First-principles data

With LDA+SOC, we obtain for a 2D sheet of TaWTe4 (-2% biaxial strain in its plane) a work function φ of 4.97 eV.
With DFT (PBE), we obtain for a 2D sheet of Fe2SbCl (remark: doubtful) a work function φ of 4.95 eV.